Compound  Symmetry  System  Theory  Remark  Result  experiment
Ca$_{3}$BiO$_{6}$ (3$\bar{2}$$\bar{1}$2)  R$\bar{3}$, No. 148  -  r²SCAN  perhaps lowered by a distortion  surface energy γ 0.68 J/m^2  -
cubic BaSnO$_{3}$  -  wavelength: 266, thickness: 1000, diameter: 30, bias: 2, gap: G0W0, bands: semilocal  AMSET (on r2SCAN's bands)  -  electron drift mobility in the photodiode 195.0 cm2/V·s; hole drift mobility in the photodiode 6.1 cm2/V·s  -
Zn$_{2}$NiSeO$_{6}$  R3, No. 146  temperature: 300, grain: 20  HSE06  -  relative weight of the four-phonon channel in the scattering of phonons that carry heat, from HSE06-based Boltzmann transport at 300 K 12.3 %; thermal-conductivity-weighted median phonon mean free path at 300 K from HSE06 BTE calculations 31.3 nm  -
TlGdW2O8  C2/c  -  HSE06, on the structure from r2SCAN+U, of the electrons alone, at long wavelengths  -  birefringence δ 0.019; optical refractive index 2.116  -
ZnTiNb2O8  C2/c  (010) surface  r2SCAN+rVV10  -  surface energy γ 1.00 J/m^2  -
Al$_{3}$Se$_{4}$  P$\bar{4}$3m, No. 215  -  r2SCAN+rVV10, for the best-conducting or the mean polarisation  -  lowest plasmon energy for the most conductive or the average polarisation 1.83 eV  -
Ca$_{3}$Ga$_{2}$Ge$_{4}$O$_{14}$  P321, No. 150  -  HSE06  -  calculated E$_{g}$^dir 4.85 eV  -
Ag$_{2}$SO$_{3}$ (102)  P2$_{1}$/c, No. 14  -  r2SCAN+rVV10  -  surface energy γ 0.46 J/m^2  -
Hf2Cr2C3  C2/m  -  r²SCAN  -  volume per atom 11.8 Å³ per atom  -
YPd5Hg2  I4/mmm  -  r²SCAN  -  ratio of the second-largest to the largest principal plasma energy 0.84; total solar absorptance of a smooth, flat surface 43 %; visible light transmittance of a film 10 nm thick 23 %; LSPR quality factor −ε′/ε″ (λ = 633 nm) 0.00; spectral reflectance at 633 nm 52 %; absolute reflectance anisotropy between polarizations at 633 nm 6 points  -
ZrGe$_{2}$O$_{6}$  P4$_{2}$/mnm, No. 136  -  HSE06  -  calculated E$_{g}$^dir 4.46 eV  -
Fe$_{3}$ZnC  R$\bar{3}$m, No. 166  -  r²SCAN  -  crystal density 7.18 g/cc; energy relative to competing phases 97 meV atom⁻¹; E$_{coh}$ 4.53 eV/atom; total DOS at the Fermi energy 0.34 per eV per atom  -
Ca$_{2}$SnO$_{4}$  Pbam, No. 55  -  HSE06, with r2SCAN's spin-orbit correction  -  calculated band gap energy E$_{g}$ of the photodiode material 4.50 eV  -
TmAgTe2  P-3m1  -  HSE06  -  crystal density 7.81 g/cc; energy relative to competing phases 14 meV atom⁻¹  TmAgTe2 (trigonal, CuScS2 type, P3m1): density 7.93 g/cm³ (X-ray)
AgIn$_{2}$AsTe$_{2}$  Cc, No. 9  temperature: 300  r2SCAN+rVV10  -  c-axis lattice thermal conductivity at 300 K from the Boltzmann transport equation with r2SCAN 1.99 W/mK  -
Fe$_{13}$Sn$_{2}$  P$\bar{1}$, No. 2  -  r2SCAN, from the optical spectrum  -  Drude plasma frequency 4.35 eV  -
MgCdSn$_{2}$P$_{4}$  I$\bar{4}$, No. 82  temperature: 600, bands: hse06, carriers: electrons, doping: 19  AMSET without the carriers' screening of phonons (r2SCAN's bands fitted to HSE06's, with spin-orbit coupling)  -  AMSET thermopower at n = 10¹⁹ cm⁻³ and T = 600 K -152 uV/K; maximum n-type power factor at 600 K (AMSET) 8.1 μW/(cm K²); n-type PF_max at 600 K (AMSET, best axis) 8.8 μW/(cm K²); best-to-worst-axis S²σ ratio at 600 K from AMSET, at the electron concentration that maximizes the best-axis S²σ 1.3; zT_max (n-type, 600 K, assumed κ$_{lat}$) 0.38  -
SrPbGeO5  C2/c  -  r²SCAN  -  volume per atom 14.4 Å³ per atom  -
La2NiO4  P42/ncm  -  r2SCAN+U  -  MFP above which phonons contribute half of κ$_{L}$ at 300 K from the Boltzmann transport equation with r²SCAN+U 13.5 nm; four-phonon scattering fraction for heat-carrying modes at 300 K from the Boltzmann transport equation with r2SCAN+U 11.5 %  -
Si$_{3}$N$_{4}$  Fd$\bar{3}$m, No. 227  temperature: 300  Boltzmann equation in PET-MAD, on a structure that the potential relaxed and DFT didn't  -  orientationally averaged κ$_{ph}$ at T = 300 K from the BTE with MLIP force constants 105.99 W/mK; highest principal lattice thermal conductivity at 300 K from the Peierls–Boltzmann equation with a machine-learned force field 105.99 W/mK; smallest principal value of the MLIP-based BTE lattice thermal conductivity tensor at 300 K 105.99 W/mK; ratio of largest to smallest principal lattice thermal conductivity at 300 K from the phonon Boltzmann equation with a machine-learnt potential 1.00; mean lattice contribution to the thermal conductivity at 300 K with all elements monoisotopic (Boltzmann equation, machine-learnt potential) 109.05 W/mK; average phonon linewidth-to-frequency ratio at 300 K from the Boltzmann transport equation with a machine-learned interatomic potential 0.32 %  Si3N4 (P63/m): thermal conductivity 20 W/(m K) (ceramic, 300 to 1260 K, hot-pressed, mean over range)
LiHfON  I41md  temperature: 300, grain: 20  r²SCAN  -  maximum directional lattice thermal conductivity at 300 K from the Boltzmann transport equation with r2SCAN 11.10 W/mK; r2SCAN-BTE orientationally averaged lattice thermal conductivity at 300 K in the isotopically pure limit 10.61 W/mK; four-phonon contribution to the total scattering rate of heat-carrying phonons at 300 K (BTE, r2SCAN) 17.9 %; phonon mean free path at which the normalized cumulative κ$_{L}$ reaches 0.5 (BTE with r2SCAN, T = 300 K) 310.1 nm; lattice thermal conductivity κ$_{a}$ at 300 K from r2SCAN BTE calculations 11.10 W/mK; κ$_{L}$ along b at 300 K (r2SCAN, phonon BTE) 11.10 W/mK  -
Ta$_{6}$IrAu  Pm$\bar{3}$, No. 200  -  r²SCAN  -  net magnetic moment μ 0.00 μB per atom  -
Bi$_{2}$NiMnO$_{6}$  C2/c, No. 15  -  Boltzmann equation in r2SCAN+U  -  wave-like tunneling fraction of the lattice thermal conductivity at 300 K from the Boltzmann transport equation with r2SCAN+U 18.54 %; mean relative phonon linewidth at 300 K (BTE, r2SCAN+U) 3.39 %  -
Sc$_{4}$GeSe$_{3}$  I4/mmm, No. 139  -  r²SCAN  -  volume per atom 20.5 Å³ per atom  -